We ran SG4 on Sn4GeSi3 [Cm, no. 8] and found that its mixing energy relative to Ge5Si3 and Sn5Si3 in the Cm structure is 9.496 meV atom⁻¹.